Computed values

free-standing pristine monolayer 1H-TaS2
functional: rev-vdW-DF2
in-plane lattice constant: 3.323 Å